Zr5Cr [Cmmm]
functional: DFT-PBEsol
remark: doubtful: it relaxed to a cell whose proportions differ from the given one's by over 8%
density of states within about 0.2 eV of the Fermi level: 1.321 states/eV per atom
spin polarisation near the Fermi level: -13.52 %
largest spin moment on one atom: 0.395 μB

CuGa2PtSr [P4/nmm], +1% biaxial strain in the (001) plane
functional: DFT-HSE06
remark: doubtful
density of states within about 0.2 eV of the Fermi level: 0.386 states/eV per atom

Ba2InO4 [I4/mmm]
functional: DFT-r2SCAN
density of states within about 0.2 eV of the Fermi level: 1.020 states/eV per atom

ordered Hf0.25Ti0.75Ge [Pmmm]
functional: DFT (LDA)
density of states within about 0.2 eV of the Fermi level: 0.540 states/eV per atom

NbMo2S3Se3 [P3m1], +1% uniaxial strain along [1-100], other dimensions held
functional: rev-vdW-DF2
density of states within about 0.2 eV of the Fermi level: 0.319 states/eV per atom
energy relative to the unstrained cell: 0.980 meV/atom
uniaxial stress, positive in tension: 1.798 GPa

YZr2Au4Zn [R-3m], on the lattice of YZr2Rh4Zn
functional: DFT-PBEsol
density of states within about 0.2 eV of the Fermi level: 0.619 states/eV per atom

NbSi4Ti2V [Pmmm]
functional: SCAN
density of states within about 0.2 eV of the Fermi level: 0.493 states/eV per atom

AlCu4Pt2 [R3m]
functional: DFT-r2SCAN
density of states within about 0.2 eV of the Fermi level: 0.369 states/eV per atom

Ge2Ru [P4/mmm]
functional: DFT-HSE06
density of states within about 0.2 eV of the Fermi level: 0.155 states/eV per atom
mean Fermi velocity: 3.874 10⁵ m/s

CoSi2Ti2V [R3m]
functional: DFT-r2SCAN
density of states within about 0.2 eV of the Fermi level: 0.324 states/eV per atom
spin polarisation near the Fermi level: -29.70 %
shear modulus (Hill average): 82.80 GPa
Young's modulus (Hill average): 209.9 GPa
elastic constant C11: 287.8 GPa
elastic constant C12: 115.3 GPa

CoHfMnSi2 [I-4m2]
functional: DFT-r2SCAN
density of states within about 0.2 eV of the Fermi level: 0.582 states/eV per atom
shear modulus (Hill average): 92.47 GPa
Young's modulus (Hill average): 240.2 GPa
elastic constant C11: 295.0 GPa
elastic constant C12: 155.0 GPa
elastic constant C13: 144.3 GPa

AuCu2Ni3Sb2 [Amm2]
functional: DFT-r2SCAN
density of states within about 0.2 eV of the Fermi level: 0.534 states/eV per atom

Cr3Ti2W [P4/mmm]
functional: DFT-PBEsol
density of states within about 0.2 eV of the Fermi level: 1.248 states/eV per atom
spin polarisation near the Fermi level: -13.66 %
shear modulus (Hill average): 69.86 GPa
Young's modulus (Hill average): 186.3 GPa
elastic constant C11: 340.0 GPa
elastic constant C12: 132.4 GPa

Pd2Sn2Y [I4/mmm]
functional: DFT-r2SCAN
density of states within about 0.2 eV of the Fermi level: 0.490 states/eV per atom

GaIn2Zr3 [P4/mmm], -1.5% uniaxial strain along [100]
functional: DFT-r2SCAN
density of states within about 0.2 eV of the Fermi level: 0.618 states/eV per atom
energy relative to the unstrained cell: 2.336 meV/atom
uniaxial stress, positive in tension: -2.252 GPa

Bi2Li3Sc [P-3m1]
functional: DFT-HSE06
density of states within about 0.2 eV of the Fermi level: 0.090 states/eV per atom

Al3Au2Hf3Ir [P-62m], at 8 GPa
functional: SCAN
density of states within about 0.2 eV of the Fermi level: 0.422 states/eV per atom

Ag2Te3 [R-3m]
functional: rVV10
density of states within about 0.2 eV of the Fermi level: 0.610 states/eV per atom

Ni2PdSi4Zr [Pm]
functional: DFT (LDA)
density of states within about 0.2 eV of the Fermi level: 0.408 states/eV per atom

AgIn2Ni [P3m1], at 12 GPa
functional: DFT-PBEsol
remark: doubtful: the k-mesh, or the interpolation on it, may be too coarse
density of states within about 0.2 eV of the Fermi level: 0.454 states/eV per atom
mean Fermi velocity: 6.101 10⁵ m/s

CoZn [Pmmn], on the lattice of PdZn
functional: vdW-DF-cx
density of states within about 0.2 eV of the Fermi level: 0.935 states/eV per atom
mean Fermi velocity: 2.711 10⁵ m/s
spin polarisation near the Fermi level: -59.21 %
largest spin moment on one atom: 1.537 μB

NiPtCu3 [Imm2]
functional: DFT-HSE06
density of states within about 0.2 eV of the Fermi level: 0.398 states/eV per atom

Ni2Si2Zr [I4/mmm]
functional: DFT-PBEsol
density of states within about 0.2 eV of the Fermi level: 0.581 states/eV per atom

NiRu9 [P-6m2]
functional: DFT (LDA)
density of states within about 0.2 eV of the Fermi level: 0.916 states/eV per atom